First-principles data

With r²SCAN+D3, we obtain for ferroelectric lithium niobate (space group No. 161) a K0 of 122 GPa. Experiment gives it a bulk modulus of 115.4 GPa (single crystal, 298 K, constant E, Reuss value from measured single-crystal elastic constants).
With rVV10, we obtain for KEuSiS4 (space group P21) a cell parameter a of 6.591 Å, a length of lattice vector b of 6.619 Å, a length of lattice vector c of 8.535 Å and a crystallographic angle β of 108.07 °.